DFT results

Q: What does PBEsol give for CdGa4Bi4Te (No. 160) ((11-20) in-plane biaxial strain of +3%) (remark: without LO-TO splitting)?
A: The top optical phonon is 175 cm-1.

Task: estimate the PBEsol result for In2GaAl2P5 (No. 119) (+1.5% [110]/[001] shear strain) (remark: without LO-TO splitting).
Answer: top optical phonon 434 cm-1

Q: What does PET-OMAD-S (machine-learned potential) give for Ga3PAsSb (No. 44) (remark: without LO-TO splitting)?
A: The top optical phonon is 326 cm-1.

Q: What does PET-OMAD-S (machine-learned potential) give for BaCaTe2 (No. 166) (remark: without LO-TO splitting)?
A: The top optical phonon is 182 cm-1.

Q: What does PBEsol give for LaLuCu2O2Se2 (No. 99) (-0.8% uniaxial deformation along [100]) (remark: without LO-TO splitting)?
A: The top optical phonon is 495 cm-1.

Q: What does PBEsol give for LiAgGa2Te4 (No. 82) (remark: without LO-TO splitting)?
A: The top optical phonon is 328 cm-1.

Q: What does r2SCAN give for cubic BaNbO3 (remark: without LO-TO splitting)?
A: The top optical phonon is 524 cm-1.

Task: estimate the HSE06 result for LaInSe2 (R3m) (remark: without LO-TO splitting).
Answer: top optical phonon 154 cm-1